Simulation summary

Crystal, Symmetry, System, Theory, Remark, Result
Nb4Mo3Cr, P4/mmm, -, PBEsol+SOC, -, density of states within about 0.2 eV of the Fermi level 0.701 states/eV per atom
AgAuTe, C2/m, -, r²SCAN, doubtful: it relaxed to a cell whose proportions differ from the given one's by over 8%, density of states within about 0.2 eV of the Fermi level 0.105 states/eV per atom; shear modulus (Hill average) 11.69 GPa; Young's modulus (Hill average) 31.21 GPa; Poisson's ratio (Hill average) 0.335; longitudinal speed of sound in a polycrystal 2.236 km/s; transverse speed of sound in a polycrystal 1.115 km/s
RuNi4, Immm, "(010) slab, 5.3 Å thin film", PBEsol, -, density of states within about 0.2 eV of the Fermi level 1.752 states/eV per atom; spin polarisation near the Fermi level -16.99 %; largest spin moment on one atom 0.585 μB
Hf3ZrPd2, P4mm, "(110) surface, 4.6 Å film", optB88-vdW, -, density of states within about 0.2 eV of the Fermi level 1.130 states/eV per atom
Ta3Mo, Immm, "(010) slab, 6.9 Å thin film", PBEsol, doubtful, density of states within about 0.2 eV of the Fermi level 1.181 states/eV per atom
Ta2WGe6, C222, "(001) slab, 20.1 Å thin film", HSE06, -, density of states within about 0.2 eV of the Fermi level 0.381 states/eV per atom
CaIrB, C2/m, "(100) slab, 7.0 Å thin film", TASK, -, density of states within about 0.2 eV of the Fermi level 0.450 states/eV per atom
MgHf2Zr, P4mm, "(110) slab, 8.8 Å thin film", rev-vdW-DF2, -, density of states within about 0.2 eV of the Fermi level 1.040 states/eV per atom